Simulation summary

- P-4m2 AlInAs2(112) [zincblende (110)] on I-42d ZnSnP2(110), fit 4: r²SCAN+rVV10 ideal work of adhesion 1.76 J m-2, shortest interfacial contact distance 2.36 angstrom, interfacial dipole shift -0.17 eV
- ZrRh₃–Si(110) interface: r²SCAN interfacial energy -1.25 J m-2
- P6₃/mmc Mo₂GaC(0001) covered by R3̄m Sb(0001): r²SCAN+rVV10 ideal work of separation (W_sep) 2.25 J m-2, shortest interfacial contact distance 2.67 angstrom, Φ(Sb) − Φ(Mo₂GaC) -0.73 eV
- Pnnm CrB4(101) on R-3m KLaO2(10-14): r²SCAN+rVV10 with HSE06 band edges (remark: this method failed a lab check: a barrier's change between two metals on one substrate) Φ_Bn 2.37 eV, Φ_Bp 2.76 eV
- Im-3m Cs(111) on P312 SrGeTeO6(11-22): r²SCAN+rVV10 with HSE06 band edges (remark: this method failed a lab check: a barrier's change between two metals on one substrate) Φ_Bn 0.41 eV, Φ_Bp 4.84 eV
- Fm-3m GdSb(100) on I4/mcm CuAl2(101): r²SCAN+rVV10 ideal work of separation (W_sep) 1.27 J m-2, shortest interfacial contact distance 2.61 angstrom, Φ(GdSb) − Φ(CuAl₂) -0.58 eV
- I4/mmm MoSi₂(001) on top of I4mm BaSrTi₂O₆(100) [perovskite (110)]: r²SCAN+rVV10 with HSE06 band edges (remark: this method failed a lab check: a barrier's change between two metals on one substrate) Φ_Bn 0.08 eV, Φ_Bp 3.23 eV
- AlLaO₃ on Ge: r²SCAN with hybrid band edges (remark: a learned potential made the glass; this method failed its lab check) electron barrier from Ge into AlLaO₃ 3.098 eV, hole barrier from Ge into AlLaO₃ 2.426 eV [experiment: the interface of Ge with LaAlO3: valence band offset = 2.9 eV (Ge's edge is the higher, MBE film, internal photoemission); the interface of LaAlO3 with Ge: conduction band offset = 2.2 eV (in size)]